First-principles data

r²SCAN+SOC predicts that a 2D sheet of WSSe (isotropic in-plane strain of +2%) has a strain energy of 12.36 meV atom⁻¹ and a mean in-plane stress (σ$_{xx}$ + σ$_{yy}$)/2 (negative in compression) of 3.194 N/m. PBE predicts that a 2D sheet of WMoO$_{6}$ (isotropic in-plane strain of +1%) has a strain energy of 2.830 meV atom⁻¹ and a mean in-plane stress (σ$_{xx}$ + σ$_{yy}$)/2 (negative in compression) of 2.859 N/m. MACE-MPA-0 (machine-learned potential) gives Bi$_{2}$RuFeO$_{6}$ (R3) ((0001) plane strained biaxially by -1.6%) a strain energy of 4.239 meV atom⁻¹ and a mean in-plane stress σ$_{∥}$ (positive = tensile) of -3.362 GPa. MACE-MPA-0 (machine-learned potential) predicts that α-ThSi2-type lanthanum disilicide (+2.25% shear deformation between [110] and [001]) has a strain energy of 1.694 meV atom⁻¹ and a tangential stress of 1.133 GPa. GFN1-xTB (tight binding) gives Ge2Si3C5 (P3m1) (-3% biaxial strain in the (0001) plane) a strain energy of 31.36 meV atom⁻¹ and a mean in-plane stress σ$_{∥}$ (positive = tensile) of -14.98 GPa. PBE gives PdHg2Zn (Pmm2) (+3% biaxial strain in the (001) plane) (remark: doubtful) a strain energy of 5.094 meV atom⁻¹. PBEsol+D3(BJ) predicts that antifluorite dilithium telluride (uniaxial [001] strain of +2.25%, laterally clamped) has a strain energy of 1.513 meV atom⁻¹ and a uniaxial stress (tension positive) of 1.030 GPa. PET-MAD-S 1.6+D3(BJ) (machine-learned potential) gives In$_{2}$GaAl$_{2}$Sb$_{5}$ (Imm2) (+1.5% shear deformation between [010] and [100]) a strain energy of 0.310 meV atom⁻¹ and a tangential stress of 0.221 GPa. PBE predicts that Ga$_{5}$AlP$_{3}$As$_{3}$ (Pm) ((010) plane strained biaxially by +3.6%) has a strain energy of 25.36 meV atom⁻¹ and a mean in-plane stress σ$_{∥}$ (positive = tensile) of 4.978 GPa. MACE-MPA-0 (machine-learned potential) gives PtCu4 (Immm) (+2.4% biaxial strain in the (001) plane) a strain energy of 10.12 meV atom⁻¹ and a mean in-plane stress σ$_{∥}$ (positive = tensile) of 5.147 GPa. LDA gives GeBi$_{4}$Te$_{7}$ (P-3m1) ((0001) plane strained biaxially by -3%) a strain energy of 14.11 meV atom⁻¹ and a mean in-plane stress σ$_{∥}$ (positive = tensile) of -2.475 GPa. r²SCAN+SOC predicts that Sn$_{2}$SSe (Pmm2) ((001) plane strained biaxially by -2%) has a strain energy of 6.789 meV atom⁻¹ and a mean in-plane stress σ$_{∥}$ (positive = tensile) of -2.080 GPa. PBEsol predicts that GeSiO$_{4}$ (Cmmm) ((001) plane strained biaxially by +3%) (remark: doubtful) has a strain energy of 18.33 meV atom⁻¹. EAM (force field) gives TiCo$_{2}$Al (P4/mmm) ((110) plane strained biaxially by +2%) a strain energy of -1.852 meV atom⁻¹ and a mean in-plane stress σ$_{∥}$ (positive = tensile) of -0.594 GPa. rev-vdW-DF2 predicts that zirconium(IV) iodide (P-43m) ((001) plane strained biaxially by +2%) has a strain energy of 1.278 meV atom⁻¹ and a mean in-plane stress σ$_{∥}$ (positive = tensile) of 0.221 GPa. PET-OMAD-S (machine-learned potential) predicts that BaSrZr$_{2}$O$_{6}$ (P4/mmm) ((001) plane strained biaxially by +3.6%) has a strain energy of 36.56 meV atom⁻¹ and a mean in-plane stress σ$_{∥}$ (positive = tensile) of 10.52 GPa. r²SCAN+rVV10 predicts that zirconium silicon telluride (P4/nmm) (under uniaxial strain of -3% in the [110] direction) (remark: doubtful: it relaxed to a cell whose proportions differ from the given one's by over 8%) has a strain energy of 11.28 meV atom⁻¹ and a uniaxial stress (tension positive) of -5.580 GPa. r²SCAN+D3(BJ)-ATM predicts that InGa$_{3}$Al$_{2}$N$_{6}$ (P-4m2) ((110) plane strained biaxially by -2.25%) has a strain energy of 10.28 meV atom⁻¹ and a mean in-plane stress σ$_{∥}$ (positive = tensile) of -6.455 GPa. EAM (force field) predicts that Fe$_{6}$CoPt (P4/mmm) ((001) plane strained biaxially by +2%) has a strain energy of 6.313 meV atom⁻¹ and a mean in-plane stress σ$_{∥}$ (positive = tensile) of 4.384 GPa. PET-OMat-S (machine-learned potential) gives a 2D sheet of germanium(II) selenide (isotropic in-plane strain of +0.75%) a strain energy of 0.714 meV atom⁻¹ and a mean in-plane stress (σ$_{xx}$ + σ$_{yy}$)/2 (negative in compression) of 0.349 N/m. PET-MAD-S 1.6+D3(BJ) (machine-learned potential) gives YTaO4 (P21) (+2.25% shear strain between [001] and [010]) a strain energy of 1.375 meV atom⁻¹ and a tangential stress of 1.717 GPa. PBEsol predicts that a 2D sheet of BiSbSe$_{2}$Te (isotropic in-plane strain of +2.25%) has a strain energy of 7.286 meV atom⁻¹ and a mean in-plane stress (σ$_{xx}$ + σ$_{yy}$)/2 (negative in compression) of 1.695 N/m. PBE gives Zn$_{2}$SSe (R3m) (under uniaxial strain of +1.2% in the [0001] direction) a strain energy of 0.936 meV atom⁻¹ and a uniaxial stress (tension positive) of 1.125 GPa. MEAM (force field) gives Mn$_{3}$Co$_{2}$Ni$_{7}$ (P2/m) ((001) plane strained biaxially by -1.6%) a strain energy of 5.533 meV atom⁻¹ and a mean in-plane stress σ$_{∥}$ (positive = tensile) of -4.967 GPa.